{"formula": "film of AgInSe2 (110) (I-42d) on Na2Se (110) (Fm-3m)", "xc": "r²SCAN+rVV10 with HSE06 band edges", "valence band offset of AgInSe2 with respect to Na2Se [eV]": 0.66, "conduction band offset of AgInSe2 with respect to Na2Se [eV]": -1.41}
{"formula": "R-3m MgCN2(01-12) on P63/mmc WSe2(0001)", "xc": "r²SCAN+rVV10 with HSE06 band edges", "valence band offset of MgCN2 with respect to WSe2 [eV]": -1.05, "conduction band offset of MgCN2 with respect to WSe2 [eV]": 2.56}
{"formula": "largely disordered Sc3Ru in contact with amorphous HfO2, interfacial oxygen 7 nm⁻²", "xc": "DFT-r2SCAN", "remark": "a learned potential made the glass", "work function Φ of the detached electrode [eV]": 3.251}
{"formula": "antifluorite-structured Na2O (111)–Rh (111) interface", "xc": "r²SCAN+rVV10", "equilibrium interfacial distance d0 [angstrom]": 2.86}
{"formula": "film of ZnS (100) (F-43m) on Rh2O3 (100) (Pbcn)", "xc": "r²SCAN+rVV10", "work of separation W_sep [J m-2]": 1.99, "shortest interatomic distance across the interface [angstrom]": 2.01, "interface dipole Δ [eV]": -0.23}
{"formula": "Sm (0001) (P6_3/mmc) on a Ca2AsI (10-14) (R-3m) substrate", "xc": "r²SCAN+rVV10 with HSE06 band edges", "remark": "this method failed a lab check: a barrier's change between two metals on one substrate; 4f levels left out", "n-type SBH [eV]": 0.23, "p-type SBH [eV]": 1.88}
{"formula": "I4/mmm SrGa4(112) on P-4m2 InGaAs2(100) [zincblende (110)]", "xc": "r²SCAN+rVV10 with HSE06 band edges", "remark": "this method failed a lab check: a barrier's change between two metals on one substrate", "n-type SBH [eV]": 0.20, "p-type SBH [eV]": 0.36}
{"formula": "GaN/amorphous La0.7Si0.3O1.2N0.3 interface", "xc": "dielectric-dependent PBE0", "remark": "a learned potential made the glass", "computed dielectric film band gap (Eg) [eV]": 4.656}
{"formula": "film of TaNi2 (110) (I4/mmm) on Bi3Se4 (0001) (R-3m)", "xc": "r²SCAN+rVV10", "work of separation W_sep [J m-2]": 1.72, "shortest interatomic distance across the interface [angstrom]": 2.42, "ΔΦ (TaNi2 relative to Bi3Se4) [eV]": 0.12}
{"formula": "C54-TiSi2(010) contact on Si(001) with B_Si at the interface", "case": "1.35×10¹⁴/cm²", "xc": "DFT-HSE06", "remark": "another sort of site lies lower; the contact is strongly strained; the reference site may not be converged; an idealized interface; the same calculation in r2SCAN failed its lab check", "segregation energy relative to bulk silicon [eV]": -1.20, "energy change on moving the dopant from bulk C54-phase TiSi2 to the interface [eV]": -2.22, "dopant redistribution energy from Si bulk into C54-TiSi2 bulk [eV]": 1.03}
{"formula": "film of As2O5 (100) (P2_12_12_1) on V2MoO8 (010) (Cmm2)", "xc": "r²SCAN+rVV10 with HSE06 band edges", "valence band offset of As2O5 with respect to V2MoO8 [eV]": -1.71, "conduction band offset of As2O5 with respect to V2MoO8 [eV]": 0.13}
{"formula": "P4/mbm Nb3Si2(110) on C2/m SrBi2O4(100)", "xc": "r²SCAN+rVV10", "remark": "this method failed a lab check: work of separation", "work of separation W_sep [J m-2]": 1.83}